Simulation summary

ωB97X-D3(BJ) gives gaseous COF2⁻ (doublet, anion of: carbonyl fluoride) a harmonic vibrational wavenumber (mode 1 of 6, in increasing order) of 435 cm-1, a harmonic vibrational wavenumber (mode 2 of 6, in increasing order) of 458 cm-1, a harmonic vibrational wavenumber (mode 3 of 6, in increasing order) of 636 cm-1, a harmonic vibrational wavenumber (mode 4 of 6, in increasing order) of 789 cm-1, a harmonic vibrational wavenumber (mode 5 of 6, in increasing order) of 818 cm-1 and a harmonic vibrational wavenumber (mode 6 of 6, in increasing order) of 1597 cm-1.
r2SCAN gives substitutional Cl on Si sites at the (114)[1-10] symmetric tilt grain boundary of C11b-WSi2 (A = 0.82 nm² per solute) (remark: not checked against measurements) a change in ideal work of separation per segregant atom, Rice-Wang thermodynamic model, segregant remaining at its as-fractured site (negative if embrittling) of -3.04 eV, a change in work of separation per unit area (solute left in its as-cleaved position) of -0.60 J/m^2 and an energy to transfer the solute from a substitutional site in bulk WSi2 to the free-surface site where cleavage leaves it of -5.14 eV.
r2SCAN predicts that an O atom (bonded to 2 Ga and 1 Zn; 3.91 Å from the defect) at interstitial H (charge -1; as a hydroxyl; nearest metals Ga at 2.3 Å, Zn at 2.5 Å, Zn at 2.8 Å, Zn at 2.9 Å and Zn at 3.0 Å) in amorphous GaZnO_x (Ga/Zn = 1/1) (remark: not checked against measurements; a learned potential made the glass; metals trap two of the electrons, and in HSE06 such forms are almost never as stable as charge +1; includes a lasting rearrangement of the glass; without the cell's charged background, about 0.2 eV higher per unit of positive charge; with the core hole its sign may differ) has an initial-state chemical shift of the O 1s binding energy from its mean in the defect-free film of 0.24 eV and an initial-state O 1s core-level binding energy shift relative to the same atom in the defect-free structure of 0.24 eV.
LC-ωPBE-D3(BJ)/SMD//B3LYP-D4 with no outer waters and a literature proton hydration energy gives the aqueous half-reaction [Ir(NH3)6]⁴⁺ + e⁻ ⇌ [Ir(NH3)6]³⁺ (remark: the same calculation in ωB97M-V/SMD missed its lab check; the method's mean absolute error on like measurements is 0.44 V) a standard redox potential (vs. SHE) of 2.86 V.
r2SCAN+rVV10 predicts that the reaction HfCl4 → HfCl3* + Cl* at a full inhibitor layer of aniline (bound by aniline → C6H6N* + ½ H2; 1.9 per nm²), less one molecule per cell, on clean ruthenium (0001) surface (cell footprint 1.57 nm²) has a transition-state Bader charge of the reacting Ru atom of 0.07 e, a transition-state Bader charge of the reacting Hf atom of 2.04 e and a transition-state Bader charge of the reacting Cl atom of -0.59 e.
LAK on r2SCAN+rVV10 geometries gives 2H-MoSe2 (P63/mmc) with Cl on 2.08% of the Se sites (6.7×10²⁰ cm⁻³) (bulk layered crystal, periodic array of neutral dopants, at the undoped r2SCAN+rVV10 lattice, no spin-orbit coupling) (remark: the same calculation in HSE06 missed its lab check) an electron optical mass parallel to c for the rigid-band host at equal carrier concentration of 0.606 m_0 and an optical effective mass perpendicular to the c axis (undoped host, rigid bands, same electron concentration) of 0.727 m_0.
ωB97X-D3(BJ) gives the product complex of the gas-phase protolysis Ru(EtCp)(dmpd) + N2H4 → Ru(NH2NH)(dmpd) + EtCpH (singlet; EtCpH: 1-ethylcyclopentadiene, dmpd: 2,4-dimethylpentadienyl) a molar entropy at 298 K and 1 bar referenced to the isolated reactants of -187.5 J/(mol K) and an overall charge on the first reactant's atoms by Hirshfeld (stockholder) partitioning of -0.01 e.
LAK on r2SCAN geometries gives an O atom (bonded to 1 In and 2 Zn at 1.89 to 2.08 Å) in a-InGaZnO4 (cooling rate 270 K/ps) (quenched, defect-free, sample ID 6) (remark: such values missed their lab check; a learned potential made the glass) a ¹⁷O C_Q of 4.12 MHz.
DD-PBE0 on HSE06 geometries gives the O_{i}–O_{i} complex in alpha-quartz silica [P3_221] (charge 0, spin 1, about C1 symmetry, nucleus: Si with 4 O at 1.60 to 1.62 Å, 2.82 Å from the atom with the most spin) a spin-up minus spin-down electron count in the atom's Voronoi cell of 0.000 electrons.
r2SCAN+rVV10 predicts that one Zr atom on free-standing monolayer 1H-MoS2 with three empty S columns about one ring (remark: this method missed its lab check) has a maximum binding energy over all sites, relative to the free atom (positive = bound) of 7.39 eV, an energy of the transition state for crossing the sheet, with the free atom as zero of -4.88 eV, an energy of the Zr atom at its global minimum site, bulk Zr as reference of -1.44 eV, a relative energy of the pass-through transition state (zero: Zr atom in its bulk) of 1.07 eV, a ΔE at the most stable site, relative to an adatom on the defect-free sheet of -4.43 eV and a transition-state energy of through-layer migration, adatom on the pristine layer as reference of -1.92 eV.
PBE0-D3(BJ)//ωB97X-D3(BJ) predicts that the gas-phase dissociative electron attachment e⁻ + IrCp(NH3) → IrCp⁻ + NH3 (remark: not checked against measurements) has a 0 K thermochemical threshold energy of 0.50 eV.
ωB97M-V//r2SCAN+rVV10 predicts that Co(CO)3(NO)/Si(100)-p(2×2), clean surface with buckled dimers (undissociated, 0.85 molecules/nm²) (remark: the same calculation in r2SCAN+rVV10 missed its lab check) has an adsorption energy (negative if bound) of -2.72 eV.
ωB97X-D3(BJ) predicts that gaseous CoH2Cp(CO) has a total dipole moment of 2.06 D.
HSE06 gives the Nb_{In} defect in c-indium oxide (C2 site of the In sublattice, net charge +2) a Nb self-force constant along the softest principal axis of 27.6 eV/Å², a middle eigenvalue of the on-site force-constant matrix of Nb of 30.2 eV/Å² and a Nb self-force constant along the stiffest principal axis of 31.9 eV/Å².
HSE06-D3(BJ)//r2SCAN+rVV10 predicts that the reaction Ti* + 4 F* + CH4(g) → Ti vacancy + TiF3(CH3)(g) + HF(g) at a top Ti atom (originally bonded to 4 O and 2 F) on fluorinated anatase TiO2(101), with 10.3 F per nm² (simulation cell with a 1.16 nm² cross-section parallel to the surface) (remark: r2SCAN+rVV10 missed its lab check on which materials etch) has a net reaction energy per atom removed of 5.57 eV.
RPBE//rev-vdW-DF2 gives the reaction SiIN(CH3)2* → SiN(CH3)2* + I* on Si-terminated TaSi2(10-12) (remark: not checked against measurements; the surface itself rearranges) a reaction energy for separately adsorbed reactants and products of -0.36 eV.